First-principles data

Compound	Space group	Case	Method	Remark	Result
hexagonal gallium nitride	-	F_i–Li_Ga center, μ_tot(q = 0) = 1 μB, μ_tot(q = -1) = 0 μB	HSE06	the same atoms are lower as another defect	E(0/−1) - E_VBM 1.02 eV; E_CBM - E(0/−1) 2.19 eV
amorphous In-Zn oxide (In:Zn = 1:5)	-	O atom (neighbours Zn at 1.98 Å (which has 4 O), Zn at 1.99 Å (4 O), Zn at 2.00 Å (4 O), Zn at 2.06 Å (4 O)), defect-free, quenched sample 1, 1 eV broadening, energy scale calibrated to ZnO's measured peak	LAK with a full core hole on r2SCAN geometries	not checked against measurements; a learned potential made the glass	O K-edge σ_abs at peak 1 of 3 1.25 Mb; oxygen K-edge photoabsorption cross section at peak 2 of 3 0.53 Mb; absolute height of the 3rd of 3 oxygen K-edge absorption peaks 0.40 Mb
HfZrO4	Pc	Mg on Hf's site next to Y on Zr's site, polar orthorhombic phase, Hf and Zr in alternate (001) planes, charge -1	r2SCAN	such values missed their lab check	O 1s XPS binding energy shift from the pristine host (initial-state approximation, one atom 3.9 Å away from the defect center) -0.55 eV; O 1s XPS binding energy shift from the pristine host (initial-state approximation, one atom 4.1 Å away from the defect center) -0.27 eV
polar orthorhombic hafnium oxide	Pca2_1	V_O–Ti_Hf center, charge -2, spin 1, on the O site with 4 Hf at a mean 2.18 Å, about C1 symmetry, nucleus: Hf with 6 O at 2.03 to 2.23 Å, 3.72 Å from the atom with the most spin	DD-PBE0 on HSE06 geometries	hardly checked against measurements for such a metal; the electron may be partly the host's own; the isotropic part lacks core polarization	A_iso(¹⁷⁷Hf) 6.75 MHz; ¹⁷⁷Hf dipolar HFC A_dip (A∥ = A_iso + 2A_dip) 0.72 MHz
diffusion of the pair of substitutional S and a vacancy on Si sites along the coincidence interface of tetragonal MoSi2(110) with Si-terminated 3C-SiC(111)	-	lattices matched 4:9 by surface cells, in-plane rotation 0.1°, SiC lattice strained to fit by -2% and -2.3%	RPBE	the same calculation in r2SCAN missed its lab check; an idealized interface	segregation energy relative to the same defect in bulk MoSi2 (negative = favourable) -1.80 eV
Sc-doped polar orthorhombic HfO2 (Pca2₁) with Sc on 6.25% of cation sites and charge-compensating vacancies on 1.56% of O sites	-	epitaxially strained to the (111) plane of the polar phase at -3% biaxial strain, in its own lowest-energy orientation, single Hf30Sc2O63 SQS	r2SCAN+rVV10	-	mean Bader charge on Sc atoms 2.10 e; mean Bader charge on Hf atoms 2.72 e; mean Bader charge on O atoms -1.36 e
4-layer GaSe with AbbA CaaC AbbA BaaB stacking	-	stacking order: bottom → top, anions: uppercase	LDA	not checked against measurements	van der Waals gap between the facing atomic planes of layers 1 and 2 from the bottom 3.097 Å; van der Waals gap between the facing atomic planes of layers 2 and 3 from the bottom 3.095 Å; van der Waals gap between the facing atomic planes of layers 3 and 4 from the bottom 3.144 Å
amorphous In-Ga-Zn oxide (In:Ga:Zn = 3:1:2)	-	Ga atom (with a share of the trapped electrons; neighbours O at 1.91, 1.91 and 1.93 Å; nearest metal Zn at 2.42 Å; 1.98 Å from the defect) at an O vacancy holding one H (charge -1; as H on metal; the missing O was bonded to 1 In, 1 Ga and 2 Zn; nearest metals Ga at 2.0 Å, Zn at 2.1 Å, Zn at 2.1 Å, In at 2.5 Å and Ga at 3.3 Å)	r2SCAN ΔSCF	not checked against measurements; a learned potential made the glass; it may ionize in a larger cell; metals trap two of the electrons, and in HSE06 such forms are almost never as stable as charge +1; without the cell's charged background, about 0.2 eV higher per unit of positive charge	Ga 2p binding energy relative to the average for gallium in the defect-free film -0.62 eV